Calculated properties

Compound, Space group, Method, Average volume per atom [Å3/atom]
orthorhombic OsIr intermetallic, #51, PBE, 14.4